Calculations on orthorhombic Zr₂TiWSi₄ (Pmm2) with optB88-vdW yield a density of states within about 0.2 eV of the Fermi energy of 0.447 states/eV per atom. Calculations on orthorhombic IrGe (Pnma) (+0.5% biaxial strain parallel to (001)) with TPSS yield a density of states within about 0.2 eV of the Fermi energy of 0.529 states/eV per atom, an elastic strain energy of 0.661 meV per atom and an average in-plane stress (tensile positive) of 1.298 GPa. With r²SCAN+rVV10, we obtain for Nb₂CAs MAX phase (+2.4% (0001) biaxial strain, out-of-plane dimension fixed) a density of states within about 0.2 eV of the Fermi energy of 0.328 states/eV per atom. Calculations on cubic CsBi₂ (Fd3̄m) with DFT (LDA) (remark: doubtful) yield a density of states within about 0.2 eV of the Fermi energy of 0.706 states/eV per atom. With DFT-r2SCAN, we obtain for ZrSnSe4 (P2/m) (+3% biaxial strain in the (100) plane) (remark: doubtful: the k-mesh, or the interpolation on it, may be too coarse) a density of states within about 0.2 eV of the Fermi energy of 0.176 states/eV per atom. Calculations on rhombohedral Li₂Zn₂AlSb (R3m) with rev-vdW-DF2 yield a density of states within about 0.2 eV of the Fermi energy of 0.261 states/eV per atom. Calculations on tetragonal CoNiSi₂ (P4/mmm) (-2.4% biaxial strain parallel to (100)) with DFT-PBE yield a density of states within about 0.2 eV of the Fermi energy of 0.548 states/eV per atom. With DFT (LDA), we obtain for rock-salt silicon carbide (Fm3̄m) a density of states within about 0.2 eV of the Fermi energy of 0.139 states/eV per atom and a ΔE (vs. R3m phase) of 663.6 meV per atom. With TPSS, we obtain for orthorhombic Fe₂Pt₃PdNi₂ (Pmm2) a density of states within about 0.2 eV of the Fermi energy of 0.811 states/eV per atom, a near-EF spin polarization of -54.92 % and a maximum site-projected spin moment of 3.191 Bohr magnetons. With DFT-PBEsol, we obtain for monoclinic FeNiP (Pm) (remark: doubtful) a density of states within about 0.2 eV of the Fermi energy of 0.454 states/eV per atom and a near-EF spin polarization of -58.37 %. Calculations on monoclinic SnSi₃C₂Ge₂ (Pm) (at p = 20 GPa) with DFT-r2SCAN yield a density of states within about 0.2 eV of the Fermi energy of 0.172 states/eV per atom. Calculations on hexagonal Na₄CaCS (P6̄m2) with TPSS (remark: doubtful) yield a density of states within about 0.2 eV of the Fermi energy of 0.113 states/eV per atom. Calculations on tetragonal Sc₂Ru₃Ni₃C₂ (P4̄m2) (+2% biaxial strain parallel to (001)) with DFT-r2SCAN yield a density of states within about 0.2 eV of the Fermi energy of 0.613 states/eV per atom, an elastic strain energy of 11.69 meV per atom and an average in-plane stress (tensile positive) of 7.382 GPa. Calculations on Nb4AsP3 (Pmm2) (+1.5% uniaxial strain along [010]) with DFT-PBE (remark: doubtful) yield a density of states within about 0.2 eV of the Fermi energy of 0.139 states/eV per atom. With r²SCAN+D3(BJ), we obtain for tetragonal Sn₃C₂Ge (I4̄m2) (remark: doubtful) a density of states within about 0.2 eV of the Fermi energy of 0.074 states/eV per atom. Calculations on rhombohedral TiIrO₃ (R3c) with DFT-PBE yield a density of states within about 0.2 eV of the Fermi energy of 0.912 states/eV per atom. Calculations on monoclinic RuIr₅ (C2/m) (-3.6% [001] uniaxial strain) with DFT (LDA) yield a density of states within about 0.2 eV of the Fermi energy of 0.810 states/eV per atom, an elastic strain energy of 39.84 meV per atom and a stress along the uniaxial loading direction (positive for tension) of -26.32 GPa. With DFT (LDA), we obtain for monoclinic Ru₃ZrN₄ (C2/m) a density of states within about 0.2 eV of the Fermi energy of 0.605 states/eV per atom. Calculations on rhombohedral HfNbCN (R3m) (+4.5% (0001) biaxial strain, out-of-plane dimension fixed) with DFT-PBEsol yield a density of states within about 0.2 eV of the Fermi energy of 0.372 states/eV per atom, an average electron speed at the Fermi level of 6.176 10⁵ m/s, an elastic strain energy of 89.17 meV per atom and an average in-plane stress (tensile positive) of 25.78 GPa. With DFT (LDA), we obtain for hexagonal NbWS₄ (P6̄m2) a density of states within about 0.2 eV of the Fermi energy of 0.419 states/eV per atom. Calculations on tetragonal ScZn₂Ge (P4/mmm) with DFT-PBE yield a density of states within about 0.2 eV of the Fermi energy of 0.292 states/eV per atom and an average electron speed at the Fermi level of 8.462 10⁵ m/s. Calculations on tetragonal FePt₂Ni (P4/mmm) (shear strain of +2.25% between the [100] and [001] directions) with DFT-PBE yield a density of states within about 0.2 eV of the Fermi energy of 0.810 states/eV per atom, an average electron speed at the Fermi level of 3.586 10⁵ m/s, a near-EF spin polarization of -54.37 %, a maximum site-projected spin moment of 3.143 Bohr magnetons, an elastic strain energy of 2.315 meV per atom and a shear stress of 2.466 GPa. Calculations on trigonal CdSiAsBr (P3m1) with rev-vdW-DF2 (remark: doubtful: the average over energy may be far from the value at the Fermi level itself, and can even change the other way) yield a density of states within about 0.2 eV of the Fermi energy of 0.158 states/eV per atom. Calculations on cubic BaHfAl₄ (F4̄3m) (+2% biaxial strain parallel to (111)) with DFT-PBEsol yield a density of states within about 0.2 eV of the Fermi energy of 0.725 states/eV per atom.